DFT results

HSE06 predicts that Ga on Al's site next to interstitial H in alpha-Al2O3 (space group R-3c) (net spin 0 μB at charge -1 and 1 μB at charge -2) (remark: such values missed their lab check) has a Franck–Condon relaxation energy in charge state -1 after a vertical transition from charge state -2 of 1.70 eV, a SHR in charge state -1, from the geometry of charge state -2 of 29, an effective phonon energy ħΩ in charge state -1, along the -1/-2 configuration coordinate of 51 meV, an effective phonon energy ħΩ in charge state -2, along the -1/-2 configuration coordinate of 47 meV and an emission bandwidth at 0 K for hole capture by a center of charge -2 of 0.73 eV.

r2SCAN molecular dynamics gives the recoil ejection of Cu from the surface of pristine Cu(111) after an uptake of 9.1 O atoms nm⁻² (kick along the outward normal to the Cu atom, which has 6 Cu-Cu and 2 Cu-O bonds to the surface and lies 0.75 Å below the highest atom, 0.66 nm² cell at 0 K, one trajectory after a recoil of 7.825 eV) (remark: may be off, as the trajectory didn't conserve energy well) a height gained by the copper atom after 10.52 fs of 0.50 angstrom, a height gained by the copper atom after 22.64 fs of 1.04 angstrom, a height gained by the copper atom after 36.05 fs of 1.57 angstrom, a height gained by the copper atom after 48.67 fs of 2.01 angstrom, a height gained by the copper atom after 66.07 fs of 2.54 angstrom and a height gained by the copper atom after 87.07 fs of 3.06 angstrom.

HSE06 on r2SCAN geometries predicts that an O atom (bonded to 2 In and 1 Zn; 2.28 Å from the defect) at an O vacancy holding one H (charge -1; as H on metal; the missing O was bonded to 2 In and 1 Ga; nearest metals In at 1.6 Å, Ga at 2.4 Å, In at 2.4 Å, Ga at 2.8 Å and Zn at 3.1 Å) in a-InGaZnO (In:Ga:Zn = 2:3:1) (remark: such values missed their lab check; a learned potential made the glass; metals trap two of the electrons, and in HSE06 such forms are almost never as stable as charge +1) has a ¹⁷O quadrupolar coupling constant C_Q of 3.40 MHz.

r²SCAN gives an O atom (bonded to 2 In and 1 Ga; 3.99 Å from the defect) at interstitial H (charge -1; as a hydroxyl; nearest metals In at 2.5 Å, Ga at 2.7 Å, In at 2.8 Å, In at 2.8 Å and In at 3.1 Å) in indium gallium oxide (amorphous, 3 In per 1 Ga) (remark: not checked against measurements; a learned potential made the glass; metals trap two of the electrons, and in HSE06 such forms are almost never as stable as charge +1; without the cell's charged background, about 0.2 eV higher per unit of positive charge; with the core hole its sign may differ) an initial-state contribution to the O 1s binding energy shift from the average over O atoms in the defect-free film of -0.08 eV and an initial-state contribution to the O 1s binding energy shift, referenced to the same atom with no defect present of 0.09 eV.

HSE06 on r2SCAN+rVV10 geometries predicts that the non-polar Pbcn phase of HfO2 with 3.12% of the cations replaced by Ca and 6.25% by Ta (stress-free, one quasi-random Hf29Ta2CaO64 cell) (remark: not checked against measurements) has an energy difference from the polar Pca2_1 phase, E − E(Pca2_1) of -8.4 meV per formula unit.

r²SCAN gives hafnium replacing zirconium paired with yttrium replacing zirconium (Hf_Zr–Y_Zr) in monoclinic ZrO2 (charge -1) a Bader charge of one Zr atom 4.3 Å from the defect center of 2.65 e and a Bader charge of one O atom 4.7 Å from the defect center of -1.36 e.

RPBE on r2SCAN geometries gives vacancy-assisted tin migration in IrAl (space group Pm-3m, No. 221) (on Al's site, paired with a vacancy of Al) (remark: not checked against measurements) a binding energy of the solute–vacancy pair (positive values mean binding) of 0.41 eV.

LAK on r2SCAN geometries gives an H atom (of a hydroxyl; nearest O at 0.972 and 2.38 Å; its O has In at 2.19 Å (which has 6 O), In at 2.39 Å (6 O), In at 2.42 Å (6 O)) at interstitial H (charge -1; as a hydroxyl; nearest metals In at 2.5 Å, In at 2.6 Å, In at 2.7 Å, In at 2.7 Å and In at 3.0 Å) in amorphous In-Ga-Zn oxide (In:Ga:Zn = 10:1:1) (remark: such values missed their lab check, which had only other elements; a learned potential made the glass; it may ionize in a larger cell; metals trap two of the electrons, and in HSE06 such forms are almost never as stable as charge +1; includes a lasting rearrangement of the glass) a ²H quadrupole coupling C_Q (eQV_zz/h) of 0.283 MHz and a ηQ of 0.05.